Calculated properties

| crystal | symmetry | method | K0 [GPa] |
|---|---|---|---|
| Mg6 S5 Se1 | #12 | PET-OMAD-S (machine-learned potential) | 67 |
| Mo1 N6 Ti5 | #123 | PBEsol | 311 |
| TiMo2 | Cmcm | PBEsol | 212 |
| Ba1 Cu1 F4 | #127 | PBEsol | 60 |
| CsRb5Au2Br4 | C2/m | MACE-MPA-0 (machine-learned potential) | 12 |
| SnTi2Se6 | C2/m | r2SCAN+rVV10 | 34 |
| Pb2SiGe2 | Cm | PET-OMat-S (machine-learned potential) | 41 |
| Sr3Sc2Cu2O5Se2 | I4/mmm | PBEsol | 96 |